Task: estimate the r2SCAN+rVV10 result for a self-trapped hole polaron in BiSiTe₃ (R-3, no. 148) (remark: no self-trapped carrier was found).
Answer: trapping energy 0.00 eV

Task: estimate the r2SCAN result for a self-trapped hole in Ba2ScO3F (I4mm).
Answer: trapping energy 0.35 eV, level above valence band 1.14 eV and distortion energy 0.79 eV

Q: What does r2SCAN give for a small electron polaron in rock-salt barium monoxide (Fm-3m, no. 225) (remark: no self-trapped carrier was found)?
A: The trapping energy is 0.00 eV.

Q: What does r2SCAN give for a small electron polaron in Ga₇BN₈ (Cm, no. 8) (remark: no self-trapped carrier was found)?
A: The trapping energy is 0.00 eV.